Calculated properties

- Sc2SiO5 [I41/amd]: r2SCAN shear elastic modulus 96.4 GPa, E 245 GPa, Poisson's coefficient ν 0.27, D_calc 3.32 g/cm³, inverse volume compressibility 174 GPa, AU 0.19; vs lab value: Sc2SiO5 (C2/c): density 3.49 g/cm³
- YMg4Zn2 [Cmmm]: r2SCAN shear elastic modulus 27.6 GPa, E 70.4 GPa, Poisson's coefficient ν 0.27, D_calc 3.55 g/cm³, inverse volume compressibility 51.4 GPa, AU 5.4
- BMgO5V2 [Pbam]: r2SCAN+U shear elastic modulus 91.1 GPa, E 233 GPa, Poisson's coefficient ν 0.28, D_calc 4.14 g/cm³, inverse volume compressibility 175 GPa, AU 0.69
- Ge4LaNi6 [P-6m2]: r2SCAN shear elastic modulus 56.9 GPa, E 152 GPa, Poisson's coefficient ν 0.34, D_calc 8.44 g/cm³, inverse volume compressibility 155 GPa, AU 0.09
- FeGaGe [Fddd]: r2SCAN shear elastic modulus 57.0 GPa, E 139 GPa, Poisson's coefficient ν 0.22, D_calc 7.53 g/cm³, inverse volume compressibility 83.8 GPa, AU 0.24
- GaMg3Pd4 [I4/mmm]: r2SCAN shear elastic modulus 25.3 GPa, E 70.8 GPa, Poisson's coefficient ν 0.40, D_calc 7.71 g/cm³, inverse volume compressibility 116 GPa, AU 17
- Y2FeNiC [P4/mmm]: r2SCAN shear elastic modulus 58.4 GPa, E 147 GPa, Poisson's coefficient ν 0.26, D_calc 5.73 g/cm³, inverse volume compressibility 103 GPa, AU 1.4
- O8ScSi2Ta [I-4m2]: r2SCAN shear elastic modulus 117 GPa, E 301 GPa, Poisson's coefficient ν 0.29, D_calc 5.48 g/cm³, inverse volume compressibility 236 GPa, AU 0.78
- B2MoNi [Pnma]: r2SCAN shear elastic modulus 161 GPa, E 405 GPa, Poisson's coefficient ν 0.26, D_calc 7.93 g/cm³, inverse volume compressibility 269 GPa, AU 0.43
- CuMnP [Pnma]: r2SCAN shear elastic modulus 46.8 GPa, E 122 GPa, Poisson's coefficient ν 0.30, D_calc 6.15 g/cm³, inverse volume compressibility 100 GPa, AU 0.50
- CoMnS3 [P-1]: r2SCAN shear elastic modulus 34.5 GPa, E 86.3 GPa, Poisson's coefficient ν 0.25, D_calc 4.24 g/cm³, inverse volume compressibility 47.0 GPa, AU 2.4
- RbAuF4 [I4/mcm]: r2SCAN shear elastic modulus 7.8 GPa, E 21.0 GPa, Poisson's coefficient ν 0.35, D_calc 5.23 g/cm³, inverse volume compressibility 21.4 GPa, AU 0.79; vs lab value: density 5.25 g/cm³ (KBrF4 type, powder, X-ray density)